DFT results

When Cu2As2ClF9 (P1) (intermediate defect pair) is calculated with r2SCAN+D3(BJ) (remark: not the ground state), the net spin moment of the cell is 4 μB and the largest spin moment on one atom is 0.787 μB.

We ran r²SCAN on Ti7BiGa4N4 (Cm) (close pair) and found that its density of states within about 0.4 eV of the Fermi level is 0.443 states/eV per atom and its interaction energy of the pair (negative for attraction) is -3.239 eV.

When Ag2Co2TeO6 (C2/m) is calculated with GGA-PBEsol, the magnetic moment is 0.55 μB/atom.

When the (100) SrZnAsF surface (P4/nmm) (t_film = 4.1 Å) is calculated with GGA-PBEsol, the electron affinity is 3.19 eV.

We ran r²SCAN on Ag2Cu7Al3 (Imm2) and found that its formation energy is -0.11 eV/atom.

When an ultrathin sheet of In3Se4 (R-3m) (1-layer) is calculated with HISS (remark: doubtful), the work function is 5.17 eV.

We ran HSE12s on a zirconium dopant on a tantalum site in HfTa2Nb2C5 (R-3m) (on 1 of 8 sublattice sites) and found that its density of states within about 0.4 eV of the Fermi level is 0.242 states/eV per atom.

When a neutral copper-on-tin antisite defect (site 2 of 2) in Pd12CuSn3 (P4/mmm) (cell size N_atoms = 32) is calculated with optB86b-vdW, the density of states within about 0.4 eV of the Fermi level is 0.753 states/eV per atom.

When SrCa3Au2O4Cl2 (Pm) is calculated with SevenNet-l3i5 (machine-learned potential), the shear modulus (Hill average) is 18.23 GPa, the Young's modulus (Hill average) is 49.49 GPa, the highest zone-centre vibration of the computed cell is 528.8 cm⁻¹, the energy of mixing from Ca2AuO2Cl and Sr2AuO2Cl in the R-3m structure is 7.570 meV/atom, the Poisson's ratio (Hill average) is 0.357 and the longitudinal speed of sound in a polycrystal is 4.035 km/s.

When a molybdenum dopant on a vanadium site in Nb2V3Al (R-3m) (on 1 of 12 sublattice sites) is calculated with r²SCAN, the lattice constant a is 4.920 Å, the lattice constant c is 13.16 Å, the mean distance from the doped site to its 6 nearest neighbours is 2.534 Å and the change in volume per atom is 0.729 %.

When a sheet of CuSe2Cl (P21/c) (1 layer) is calculated with rVV10, the electron affinity is 4.96 eV.

We ran GGA-PBEsol on an iodine dopant on a chlorine site (12-fold site) in Ba2SrCl6 (P-62m) (on 1 of 36 sublattice sites) and found that its substitution energy is 1.59 eV.